[DFT (PBE)] Ba2ZrTiO6 (P4/mmm): formation energy = -3.18 eV per atom
[r2SCAN+rVV10] ordered Sn0.5Ge0.5Te (Cm): calculated minimum direct band gap = 0.498 eV
[DFT (LDA)] TaPtS4 (P2/m), at 1 gigapascals: D(E) averaged from about 0.2 eV below to about 0.2 eV above E_F = 0.552 states/eV per atom
[DFT (LDA)] Al3As2Sb (P3m1), biaxial ε_∥ = +1.5%, (10-10) plane: volume = 24.8 Å3/atom